low quartz (SiO₂), Sn(Si)–V(O) complex, charge -1, spin 1/2, about C1 symmetry; DD-PBE0 on HSE06 geometries; net spin magnetization summed over all O sites: 0.31 electrons; net spin magnetization summed over all Si sites: 0.33 electrons; net spin magnetization summed over all Sn sites: 0.36 electrons